When orthorhombic Ag2Rh2Sr5 [#64] is calculated with r²SCAN, the mean Bader basin volume V_Bader of Sr is 21.9 Å3, the mean Bader basin volume V_Bader of Rh is 37.6 Å3 and the mean Bader basin volume V_Bader of Ag is 43.7 Å3. We ran r²SCAN on monoclinic Sc3YLa [#12] and found that its mean Bader basin volume V_Bader of La is 33.1 Å3, its mean Bader basin volume V_Bader of Y is 23.6 Å3 and its mean Bader basin volume V_Bader of Sc is 29.3 Å3. When MgCdNp2O8 [Cmmm] is calculated with r2SCAN+U, the mean Bader basin volume V_Bader of Mg is 5.0 Å3, the mean Bader basin volume V_Bader of Cd is 13.8 Å3, the mean Bader basin volume V_Bader of Np is 14.4 Å3 and the mean Bader basin volume V_Bader of O is 13.8 Å3. We ran r²SCAN on cubic AlNiFeSc [#216] and found that its mean Bader basin volume V_Bader of Sc is 9.9 Å3, its mean Bader basin volume V_Bader of Fe is 17.6 Å3, its mean Bader basin volume V_Bader of Ni is 18.1 Å3 and its mean Bader basin volume V_Bader of Al is 10.4 Å3. We ran r²SCAN on VRuRh [P63/mmc] and found that its mean Bader basin volume V_Bader of V is 9.0 Å3, its mean Bader basin volume V_Bader of Ru is 15.5 Å3 and its mean Bader basin volume V_Bader of Rh is 15.9 Å3. When monoclinic HfGd2O5 [#15] is calculated with r²SCAN, the mean Bader basin volume V_Bader of Gd is 15.3 Å3, the mean Bader basin volume V_Bader of Hf is 10.0 Å3 and the mean Bader basin volume V_Bader of O is 15.1 Å3. When BiReO4 [Cmcm] is calculated with r²SCAN, the mean Bader basin volume V_Bader of Bi is 19.1 Å3, the mean Bader basin volume V_Bader of Re is 10.3 Å3 and the mean Bader basin volume V_Bader of O is 12.6 Å3. When monoclinic Pb5AgCl12 [#12] is calculated with r2SCAN+rVV10, the mean Bader basin volume V_Bader of Ag is 17.8 Å3, the mean Bader basin volume V_Bader of Pb is 24.8 Å3 and the mean Bader basin volume V_Bader of Cl is 31.6 Å3. We ran r²SCAN on tetragonal IrMnZr2 [#123] and found that its mean Bader basin volume V_Bader of Zr is 14.3 Å3, its mean Bader basin volume V_Bader of Mn is 17.6 Å3 and its mean Bader basin volume V_Bader of Ir is 25.2 Å3. We ran r²SCAN on orthorhombic Zn3HfSc [#63] and found that its mean Bader basin volume V_Bader of Sc is 11.9 Å3, its mean Bader basin volume V_Bader of Hf is 17.6 Å3 and its mean Bader basin volume V_Bader of Zn is 19.4 Å3. We ran r²SCAN on monoclinic Al2CuLa2 [#12] and found that its mean Bader basin volume V_Bader of La is 25.4 Å3, its mean Bader basin volume V_Bader of Cu is 22.9 Å3 and its mean Bader basin volume V_Bader of Al is 22.7 Å3. We ran r²SCAN on orthorhombic Ag3LiO2 [#72] and found that its mean Bader basin volume V_Bader of Li is 3.1 Å3, its mean Bader basin volume V_Bader of Ag is 18.3 Å3 and its mean Bader basin volume V_Bader of O is 13.0 Å3. When orthorhombic Ni2Ca3Ge7 [#65] is calculated with r²SCAN, the mean Bader basin volume V_Bader of Ca is 13.3 Å3, the mean Bader basin volume V_Bader of Ni is 15.3 Å3 and the mean Bader basin volume V_Bader of Ge is 22.2 Å3. We ran r²SCAN on monoclinic Al3Ag8La3 [#12] and found that its mean Bader basin volume V_Bader of La is 22.8 Å3, its mean Bader basin volume V_Bader of Ag is 23.7 Å3 and its mean Bader basin volume V_Bader of Al is 14.4 Å3. When cubic Pd6Ca2B [#225] is calculated with r²SCAN, the mean Bader basin volume V_Bader of Ca is 11.7 Å3, the mean Bader basin volume V_Bader of Pd is 18.9 Å3 and the mean Bader basin volume V_Bader of B is 6.5 Å3. When tetragonal GaAuCu2Se4 [#121] is calculated with r²SCAN, the mean Bader basin volume V_Bader of Cu is 14.7 Å3, the mean Bader basin volume V_Bader of Au is 25.2 Å3, the mean Bader basin volume V_Bader of Ga is 14.8 Å3 and the mean Bader basin volume V_Bader of Se is 27.1 Å3. We ran r2SCAN+U on monoclinic La2CoMnO6 (lanthanum cobalt manganese oxide) [#14] and found that its mean Bader basin volume V_Bader of La is 17.3 Å3, its mean Bader basin volume V_Bader of Co is 8.3 Å3, its mean Bader basin volume V_Bader of Mn is 6.6 Å3 and its mean Bader basin volume V_Bader of O is 11.5 Å3. We ran r²SCAN on orthorhombic AuRh5Hf2 [#55] and found that its mean Bader basin volume V_Bader of Hf is 11.8 Å3, its mean Bader basin volume V_Bader of Rh is 16.2 Å3 and its mean Bader basin volume V_Bader of Au is 18.4 Å3. We ran r2SCAN+rVV10 on Ba2La4Sb3O2 [I4/mmm] and found that its mean Bader basin volume V_Bader of Ba is 30.5 Å3, its mean Bader basin volume V_Bader of La is 23.7 Å3, its mean Bader basin volume V_Bader of Sb is 48.8 Å3 and its mean Bader basin volume V_Bader of O is 15.5 Å3. When orthorhombic SnSc4SbN [#63] is calculated with r²SCAN, the mean Bader basin volume V_Bader of Sc is 12.0 Å3, the mean Bader basin volume V_Bader of Sn is 40.1 Å3, the mean Bader basin volume V_Bader of Sb is 39.7 Å3 and the mean Bader basin volume V_Bader of N is 14.2 Å3. When Ho2Co3Ge5 [C2/c] is calculated with r²SCAN, the mean Bader basin volume V_Bader of Ho is 15.5 Å3, the mean Bader basin volume V_Bader of Co is 13.7 Å3 and the mean Bader basin volume V_Bader of Ge is 17.4 Å3. When rhombohedral Be2BaCs2F8 [#166] is calculated with r²SCAN, the mean Bader basin volume V_Bader of Cs is 31.1 Å3, the mean Bader basin volume V_Bader of Ba is 24.7 Å3, the mean Bader basin volume V_Bader of Be is 1.3 Å3 and the mean Bader basin volume V_Bader of F is 15.7 Å3. We ran r2SCAN+U+rVV10 on monoclinic MnMg5Cl12 [#12] and found that its mean Bader basin volume V_Bader of Mg is 5.4 Å3, its mean Bader basin volume V_Bader of Mn is 11.1 Å3 and its mean Bader basin volume V_Bader of Cl is 30.1 Å3. We ran r²SCAN on orthorhombic Bi2AuPd8 [#44] and found that its mean Bader basin volume V_Bader of Pd is 16.5 Å3, its mean Bader basin volume V_Bader of Au is 19.8 Å3 and its mean Bader basin volume V_Bader of Bi is 19.5 Å3. We ran r2SCAN+rVV10 on (NO2)OsF6 [Cmmm] and found that its mean Bader basin volume V_Bader of Os is 10.3 Å3, its mean Bader basin volume V_Bader of N is 6.1 Å3, its mean Bader basin volume V_Bader of O is 12.5 Å3 and its mean Bader basin volume V_Bader of F is 14.1 Å3. We ran r2SCAN+rVV10 on hexagonal Bi2In6Pd [#189] and found that its mean Bader basin volume V_Bader of Pd is 21.4 Å3, its mean Bader basin volume V_Bader of In is 24.6 Å3 and its mean Bader basin volume V_Bader of Bi is 32.7 Å3. We ran r²SCAN on Ba2CuPO [P21/m] and found that its mean Bader basin volume V_Bader of Ba is 26.8 Å3, its mean Bader basin volume V_Bader of Cu is 16.0 Å3, its mean Bader basin volume V_Bader of P is 32.9 Å3 and its mean Bader basin volume V_Bader of O is 15.9 Å3. We ran r²SCAN on PbMgHgF6 [P-31c] and found that its mean Bader basin volume V_Bader of Pb is 22.5 Å3, its mean Bader basin volume V_Bader of Mg is 4.5 Å3, its mean Bader basin volume V_Bader of Hg is 19.1 Å3 and its mean Bader basin volume V_Bader of F is 15.8 Å3. We ran r²SCAN on orthorhombic SnIn2Pd2RhLa3 [#38] and found that its mean Bader basin volume V_Bader of La is 22.7 Å3, its mean Bader basin volume V_Bader of Rh is 22.6 Å3, its mean Bader basin volume V_Bader of Pd is 25.9 Å3, its mean Bader basin volume V_Bader of In is 23.6 Å3 and its mean Bader basin volume V_Bader of Sn is 25.0 Å3. When Ba4AlSb4 [P42/nmc] is calculated with r2SCAN+rVV10, the mean Bader basin volume V_Bader of Ba is 31.1 Å3, the mean Bader basin volume V_Bader of Al is 10.5 Å3 and the mean Bader basin volume V_Bader of Sb is 55.4 Å3. We ran r2SCAN+rVV10 on Ag2ReCl7 [C2/c] and found that its mean Bader basin volume V_Bader of Ag is 20.5 Å3, its mean Bader basin volume V_Bader of Re is 12.8 Å3 and its mean Bader basin volume V_Bader of Cl is 27.5 Å3. We ran r²SCAN on hexagonal Mg14YLa [#187] and found that its mean Bader basin volume V_Bader of La is 44.6 Å3, its mean Bader basin volume V_Bader of Y is 40.9 Å3 and its mean Bader basin volume V_Bader of Mg is 22.3 Å3.